TaSe4 in Cccm; a learned potential; height above the crystal of the lowest other structure that a search finds, as a learned potential alone relaxes both -33 meV per atom
calcium squarate (CaC₄O₄) in #12; a learned potential; height above the crystal of the lowest other structure that a search finds, as a learned potential alone relaxes both -29 meV per atom
Ba3SnS in Pnma; a learned potential; height above the crystal of the lowest other structure that a search finds, as a learned potential alone relaxes both 44 meV per atom
BaSi4 in I4/mmm; a learned potential; height above the crystal of the lowest other structure that a search finds, as a learned potential alone relaxes both -51 meV per atom